Crystal	Symmetry	Case	Functional	Remark	Result
cubic ordered Ga0.25Al0.75P	P-43m, no. 215	point defect Fe_i, ordered alloy	DFT-r2SCAN	-	Bader charge on Fe for defect charge state q = +3 0.82 e; Bader charge on Fe for defect charge state q = +2 0.74 e; Bader charge on Fe for defect charge state q = +1 0.48 e; Bader charge on Fe for defect charge state q = 0 0.05 e
5-fold site on the FeF3(01-12) surface	-	top Fe atom (originally bonded to 5 F) carrying 3 CH3 (the surface has 3 F fewer), 1.33 nm² slab cell	r2SCAN+rVV10	a state may be metastable; its electronic state is in doubt	q_Bader(Fe) 1.55 e; total ligand charge by Bader partitioning 0.02 e; outward displacement of the Fe atom 2.32 Å; minimum Fe-surface bond length 1.95 Å; remaining back-bond count of the Fe atom to the surface 3
monoclinic Al7BN8	Cm, no. 8	point defect Fe_i, ordered alloy	DFT-r2SCAN	-	Bader charge on Fe for defect charge state q = +3 1.09 e; Bader charge on Fe for defect charge state q = +2 1.05 e; Bader charge on Fe for defect charge state q = +1 0.75 e; Bader charge on Fe for defect charge state q = 0 0.68 e; Bader charge on Fe for defect charge state q = -2 0.53 e
B-niobia	C2/c, no. 15	point defect Fe_i	DFT-r2SCAN	this charge state isn't settled	Bader charge on Fe for defect charge state q = +4 1.83 e